Crystal, System, Functional, Remark, Result
bare Co(0001), "C atom (bonded to 2 H, C and Al; C-C 1.53 Å, C-Al 2.03 Å) of intact adsorbed AlEt3, coverage 1.19 per nm²", r2SCAN ΔSCF on r2SCAN+rVV10 geometries, "its lab check passed, but had no case like this; partly dissociated, with a bond stretched by over 18%; at best metastable, as a reacted form is lower", "C 1s core-level binding energy (CLBE, Fermi-level reference, aligned to one measured peak) 283.18 eV"
O(2×1)/Mo(110) with threefold-hollow adsorption at θ_O = 0.5, "C atom (in C12H10Co2O6; bonded to 3 C and Co) of reacted dicobalt hexacarbonyl tert-butylacetylene (rearranged), at a coverage of 0.55/nm²", r2SCAN ΔSCF on r2SCAN+rVV10 geometries, "its lab check passed, but had no case like this; other products may be lower", "C 1s core-level binding energy (CLBE, Fermi-level reference, aligned to one measured peak) 284.46 eV"
β-Si₃N₄ (0001) facet functionalized with OH at 6.0/nm² and NH at 6.0/nm², "C atom (bonded to 3 H and C; C-C 1.53 Å; one of 2 alike) of intact adsorbed AlEt3, at a coverage of 0.67/nm²", r2SCAN ΔSCF on r2SCAN+rVV10 geometries, "its lab check passed, but had no case like this; the surface is metastable, as it has a lower form", "C 1s binding energy (referenced to the vacuum level of the adsorbate-free surface, calibrated to one measured line) 289.73 eV"
clean C54 TiSi₂(001) surface, "C atom (in C3CoO3; bonded to O and Co, and to Si and Ti of the surface) of reacted Co(CO)3(NO) (split into C3CoO3 (on Si and Ti), N (on Si and Ti) and O (on Si and Ti)), at a coverage of 0.64/nm²", RPBE ΔSCF on r2SCAN+rVV10 geometries, "its lab check passed, but had no case like this; the thin slab distorts; the surface is metastable, as it has a lower form; other products may be lower", "C 1s core-level binding energy (CLBE, Fermi-level reference, aligned to one measured peak) 285.41 eV"
clean InP(110), "C atom (bonded to H, 2 C and Hf; one of 5 alike) of intact adsorbed HfCp(NMe2)3, at a coverage of 0.68/nm²", HSE06 ΔSCF on r2SCAN+rVV10 geometries, "its lab check passed, but had no case like this", "C 1s binding energy (referenced to the vacuum level of the adsorbate-free surface, calibrated to one measured line) 290.18 eV"
"hydroxylated monoclinic HfO2(001), with 7.6 bridging OH per nm²", "C atom (in C9H21O3Ti; bonded to H, O and 2 C; one of 3 alike) of the adsorbed product of the step O-H* + Ti(OiPr)4 → O-Ti(OiPr)3* + iPrOH, coverage 0.95 per nm²", HSE06 ΔSCF on r2SCAN+rVV10 geometries, "its lab check passed, but had no case like this; the product may have lower forms", "C 1s binding energy (referenced to the vacuum level of the adsorbate-free surface, calibrated to one measured line) 291.50 eV"
α-cristobalite SiO2(101) with 4.9 single silanols per nm², "C atom (in a molecule with no bond to the surface; bonded to 3 H and N; one of 8 alike) of intact adsorbed Mo(NMe2)4, coverage 0.61 per nm²", PBEsol ΔSCF on r2SCAN+rVV10 geometries, "its lab check passed, but had no case like this", "C 1s binding energy (referenced to the vacuum level of the adsorbate-free surface, calibrated to one measured line) 290.60 eV"
hydroxylated wurtzite ZnO(0001) (5.6 bridging OH/nm²), "C atom (in C9H17N2Zr; bonded to H, 2 C and Zr; one of 5 alike) of the adsorbed product of the step O-H* + ZrCp(NMe2)3 → O-Zr(C5H5)(NMe2)2* + HNMe2, at a coverage of 0.92/nm²", r2SCAN ΔSCF on r2SCAN+rVV10 geometries, "its lab check passed, but had no case like this; the slab has an unscreened polarization field; the slab's own field lowers the top's lines by roughly 0.2 eV against the substrate's; the product may have lower forms", "C 1s binding energy (referenced to the vacuum level of the adsorbate-free surface, calibrated to one measured line) 287.68 eV"
"Si₀.₅Ge₀.₅(100) with OH and H coadsorbed at the Si and Ge sites, respectively, of every dimer, on alternate sides of the row", "C atom (in C2H6In; bonded to 3 H and In; one of 2 alike) of the adsorbed product of the step O-H* + InMe3 → O-InMe2* + CH4, at a coverage of 0.82/nm²", PBEsol ΔSCF on r2SCAN+rVV10 geometries, "its lab check passed, but had no case like this; one random arrangement of the alloy; the product may have lower forms", "C 1s binding energy (referenced to the vacuum level of the adsorbate-free surface, calibrated to one measured line) 288.60 eV"
amorphous Al₂O₃ surface at a coverage of 7.2 OH per nm², "C atom (bonded to 2 H, N and C; one of 4 alike) of intact adsorbed Hf(NEtMe)4, at a coverage of 0.45/nm²", HSE06 ΔSCF on r2SCAN+rVV10 geometries, "its lab check passed, but had no case like this; one small patch, and a learned potential made the glass; the surface is metastable, as it has a lower form; at best metastable, as a reacted form is lower", "C 1s binding energy (referenced to the vacuum level of the adsorbate-free surface, calibrated to one measured line) 290.65 eV"
clean m-ZrO₂(1̄11), "C atom (bonded to 3 H and C; one of 3 alike) of intact adsorbed dicobalt hexacarbonyl tert-butylacetylene, at a coverage of 0.75/nm²", HSE06 ΔSCF on r2SCAN+rVV10 geometries, "its lab check passed, but had no case like this; at best metastable, as a reacted form is lower", "C 1s binding energy (referenced to the vacuum level of the adsorbate-free surface, calibrated to one measured line) 289.33 eV"
"bare Si(100), with buckled dimers (p(2×2))", "C atom (bonded to 3 H and Pt; C-Pt 2.12 Å; one of 2 alike) of intact adsorbed Pt(MeCp)Me3, coverage 0.85 per nm²", HSE06 ΔSCF on r2SCAN+rVV10 geometries, "its lab check passed, but had no case like this; partly dissociated, with a bond stretched by over 18%; at best metastable, as a reacted form is lower", "C 1s binding energy (referenced to the vacuum level of the adsorbate-free surface, calibrated to one measured line) 288.05 eV"
"hydroxylated anatase TiO2(001), with 4.7 terminal OH per nm²", "C atom (in C3H9O3Ti; bonded to 3 H and O; one of 3 alike) of the adsorbed product of the step O-H* + Ti(OMe)4 → O-Ti(OMe)3* + MeOH, coverage 0.78 per nm²", PBEsol ΔSCF on r2SCAN+rVV10 geometries, "its lab check passed, but had no case like this; the real surface's full reconstruction is left out; the product may have lower forms", "C 1s binding energy (referenced to the vacuum level of the adsorbate-free surface, calibrated to one measured line) 291.62 eV"
clean GaAs(110), "C atom (bonded to 3 H and Ga; C-Ga 1.96 Å) of intact adsorbed GaMe3, at a coverage of 0.74/nm²", PBEsol ΔSCF on r2SCAN+rVV10 geometries, "its lab check passed, but had no case like this; at best metastable, as a reacted form is lower", "C 1s binding energy (referenced to the vacuum level of the adsorbate-free surface, calibrated to one measured line) 288.24 eV"
AlN(0001) with a 3:4 ratio of adsorbed F to top-layer Al, "C atom (bonded to 3 H and Si, and to Al of the surface; one of 2 alike) of intact adsorbed SiMe3Cl, at a coverage of 1.00/nm²", HSE06 ΔSCF on r2SCAN+rVV10 geometries, "its lab check passed, but had no case like this; the slab has an unscreened polarization field; the slab's own field lowers the top's lines by roughly 0.55 eV against the substrate's; at best metastable, as a reacted form is lower; a bond of the surface opens", "C 1s binding energy (referenced to the vacuum level of the adsorbate-free surface, calibrated to one measured line) 290.86 eV"
"Ru(0001), with a quarter layer of O in hcp hollows (2×2)", "C atom (in C6H6, which has no bond to the surface; bonded to H and 2 C; one of 6 alike) of reacted (benzene)(1,3-cyclohexadiene)ruthenium (split into C6H8Ru (on O and Ru) and C6H6 (with no bond to the surface)), coverage 0.99 per nm²", PBEsol ΔSCF on r2SCAN+rVV10 geometries, "its lab check passed, but had no case like this; other products may be lower; a charge-transfer final state, so the main line may lie higher", "C 1s core-level binding energy (CLBE, Fermi-level reference, aligned to one measured peak) 284.21 eV"